Within mBEEF, ScTeZr(100) [P4/nmm, #129] (12.2 Å thick) is found to have a work function of 3.49 eV. The (11-20) surface of Ta3Cu2Al3 [P3m1] (10.9 Å film) was studied in DFT-r2SCAN, where its surface energy equals 1.80 J/m2. Within HISS, the (100) surface of BaH2TeO2F4 [Pmn21] (8.2 Å film) is found to have an electron affinity of 1.42 eV. CmCl3(10-10) [P63/m, #176] (19.1 Å thick) was studied in DFT-PBEsol, where its surface energy equals 0.13 J/m2. Within r2SCAN+rVV10, Co substituting for Ni (site 2 of 2) in TiNi4Al5 [P4/mmm] (1 in 16) is found to have a density of states within about 0.4 eV of the Fermi level of 0.509 states/eV per atom. Within DFT-HSE06, ordered InP0.375As0.625 [P3m1, #156] is found to have a calculated widest gap near the Fermi level of 0.686 eV and a calculated gap between filled and empty levels of 0.686 eV. Within DFT-r2SCAN, CuPdV3(110) [I4mm, #107] (8.5 Å thick) is found to have a mean distance to the nearest neighbour of 2.470 Å, a distance between the film's outermost nuclei of 6.435 Å and a shortest distance between two atoms of 2.384 Å. CHf2(11-20) [R-3m, #166] (6.5 Å thick) was studied in mBEEF (remark: doubtful: it includes the strain energy of another functional's geometry), where its surface energy equals 2.73 J/m2. The neutral Al vacancy in huntite-type Al3B4O12Yb (40-atom supercell) was studied in TASK (remark: 4f levels left out; 4f moments left out), where its net spin moment of the cell equals 2.993 μB and its largest spin moment on one atom equals 0.413 μB. Within DFT-r2SCAN, Fe2MnNi9 [Cmmm, #65] is found to have a lattice constant a of 4.989 Å, a lattice constant b of 14.96 Å and a lattice constant c of 3.525 Å. Mo3W4 [C2/m, #12] was studied in DFT-PBEsol, where its lowest optical phonon at the zone centre (negative if imaginary) equals 144.8 cm⁻¹. Within rev-vdW-DF2, HfIn2Pd4Zr [P-6m2, #187] is found to have a density of states within about 0.2 eV of the Fermi level of 0.603 states/eV per atom.